Calculated properties

compound; symmetry; case; theory; remark; result
tetragonal TiNbCo4Al2; No. 123; -; AM05; -; magnetic moment 0.33 μB/atom
Ge2Bi3SbTe8; Cm; -; LDA; doubtful: it includes the strain energy of another functional's geometry; energy of mixing from GeSb2Te4 and GeBi2Te4 in the R3m structure 0.373 meV/atom
tetragonal SrAcO2I; No. 107; S dopant on an I site, 1 in 5; r²SCAN; -; substitution energy 2.54 eV
orthorhombic TaMoSi (001) surface; No. 62; 8.0 Å film; r²SCAN; -; surface energy 2.50 J/m2